Computed values

* threefold-coordinated Si atom with one dangling bond and three O neighbours, near the interface between SiO₂ and Si₀.₇₅Ge₀.₂₅(110) strained to the Si lattice, 4.3 Å into the amorphous SiO2 from interface 2, total charge 0, reaction: Si• + H2S → Si-SH + H: DFT (r2SCAN) (remark: one path at one site in one model; the bonds that change differ from those named; an end point may not be fully relaxed; may include a change elsewhere in the stack; only one step of a longer route, starting from an intermediate; not checked against measurements) energy at the top of the minimum-energy path relative to the unreacted neutral dangling bond and isolated H₂S 0.60 eV, ΔEFS vs. DB⁰ + H₂S(g) 0.27 eV